[DFT-r2SCAN] AgRhF₄ in P2₁/c: magnetic moment = 0.00 μB/atom
[r²SCAN+rVV10] SrCd₂Br₆ (001) surface in C2/m: semilocal electron affinity = 4.08 eV, semilocal ionisation energy = 7.57 eV
[r²SCAN+D4] YBiO₃ (001) surface in P4/nmm: ionization potential = 3.50 eV
[r²SCAN+rVV10] YInSe₂ in R-3m: density = 5.36 g/cm³, energy above competing phases = 33 meV/atom, cohesive energy = 4.60 eV/atom